First-principles data

[HSE12s] Ba8AuIn2 (110) (C2/m), 11.2 Å thick: density of states N(E) averaged over approximately E_F ± 0.2 eV = 1.040 states/eV per atom
[EV93] Ca2Pd2Cu (Fdd2): density of states N(E) averaged over approximately E_F ± 0.2 eV = 0.382 states/eV per atom
[SG4] Y8RuCu2 (110) (C2/m), 9.6 Å thick: density of states N(E) averaged over approximately E_F ± 0.2 eV = 1.242 states/eV per atom
[r2SCAN-L] Zr2Ru3PdSi3 (Amm2): density of states N(E) averaged over approximately E_F ± 0.2 eV = 0.677 states/eV per atom
[GAM] Pd3Au2In2Sn (R3m): density of states N(E) averaged over approximately E_F ± 0.2 eV = 0.346 states/eV per atom
[DFT-r2SCAN] Ru2CoNi2Al3 (11-20) (R3m), 6.1 Å thick: density of states N(E) averaged over approximately E_F ± 0.2 eV = 0.521 states/eV per atom, spin polarisation near the Fermi level = -20.37 %, maximum local spin moment = 2.234 μB
[WC] NbMo (Pm-3m): density of states N(E) averaged over approximately E_F ± 0.2 eV = 0.577 states/eV per atom, average Fermi velocity = 8.518 10⁵ m/s
[DFT-PBEsol] Pt3Ni7 (Pmm2), (110) surface, 6.3 Å film: density of states N(E) averaged over approximately E_F ± 0.2 eV = 1.793 states/eV per atom, spin polarisation near the Fermi level = -71.32 %, maximum local spin moment = 0.858 μB
[DFT (LDA)] BaMg (101) (P4/mmm), 12.1 Å thick: density of states N(E) averaged over approximately E_F ± 0.2 eV = 0.857 states/eV per atom
[DFT-HSE06] Ni2Cu7 (10-10) (P-31m), 11.2 Å thick: density of states N(E) averaged over approximately E_F ± 0.2 eV = 0.399 states/eV per atom
[DFT-PBEsol] HfNb2Si2, (100) film, about 10 Å thick (on the ordered crystal's own axes), with Zr for the outermost Nb: density of states N(E) averaged over approximately E_F ± 0.2 eV = 0.720 states/eV per atom
[DFT-r2SCAN] AlB2-type ScZn2 (11-20), 6.4 Å thick: density of states N(E) averaged over approximately E_F ± 0.2 eV = 1.080 states/eV per atom
[DFT-r2SCAN] ScHf2NiCu2Al3 (Amm2), (010) surface, 11.1 Å film: density of states N(E) averaged over approximately E_F ± 0.2 eV = 0.639 states/eV per atom
[SOGGA] Ba2NiCu (R3m), (11-20) surface, 6.4 Å film: density of states N(E) averaged over approximately E_F ± 0.2 eV = 0.625 states/eV per atom
[HISS] Zr5TaZn4 (110) (P4/mmm), 4.7 Å thick (remark: doubtful): density of states N(E) averaged over approximately E_F ± 0.2 eV = 0.850 states/eV per atom
[DFT-r2SCAN] MnCu2Al Heusler alloy (110), 4.1 Å thick: density of states N(E) averaged over approximately E_F ± 0.2 eV = 0.490 states/eV per atom, maximum local spin moment = 4.292 μB